Formula, Method, Remark, Work per unit area to separate the interface into two free surfaces [J/m2]
Pm-3m RuAl(110) on Pnma LaYO3(100), r2SCAN+rVV10, this method failed a lab check: work of separation, 1.61